Calculated properties

formula	space group	system	functional	remark	result
cubic Ti2VPt	Fm-3m, #225	-	PBEsol	-	magnetic moment per atom 0.2 μB/atom
rhombohedral Sc5Al3N8	R-3m, #166	at a pressure of 12 GPa	r2SCAN	-	hole effective mass (harmonic mean over directions) 0.442 m_e
orthorhombic BaSrZr2O6	Amm2, #38	under biaxial strain of +1% in the (001) plane	PBEsol	doubtful	hole effective mass (harmonic mean over directions) 1.273 m_e
Ga2SeS	-	ultrathin sheet	revTPSS	doubtful	IP 6.2 eV
orthorhombic CeCuZn	Imm2, #44	-	PBE	doubtful	max. atomic spin moment ms 0.555 μ_B
tetragonal In	I4/mmm, #139	-	SCAN	-	mean density of states in a window of roughly ±0.2 eV centred on EF 0.421 states/eV per atom; average vF 15.92 10⁵ m/s
hexagonal Mg14AlSb	P-6m2, #187	-	PBE	-	a 6.397 angstrom; lattice constant c 10.14 angstrom; density ρ 2.258 g/cm^3; mean nearest-neighbour (NN) spacing 3.109 angstrom; shortest Mg–neighbor distance in the first coordination shell 3.085 angstrom; maximum first-shell bond length around magnesium 3.220 angstrom
TiPtTe4	P2/m	at 4 GPa	PBE	-	magnetic moment per atom 0.0 μB/atom
cubic Al3RhN	Pm-3m, #221	-	LDA	-	calculated VBM–CBM gap 0.0 eV
orthorhombic GeSiO4	Cmmm, #65	-	SevenNet-l3i5 (machine-learned potential)	-	formation enthalpy -2.1 eV per atom
trigonal In2GaAlP4	P3m1, #156	10% unlike-species pairs, P3m1 ordering	PBE	-	atomic volume 24 Å³ per atom
hexagonal KCoNiIn9	P-6m2, #187	under biaxial strain of -1.2% in the (10-10) plane	PBE	doubtful: the k-mesh, or the interpolation on it, may be too coarse	mean density of states in a window of roughly ±0.4 eV centred on EF 0.320 states/eV per atom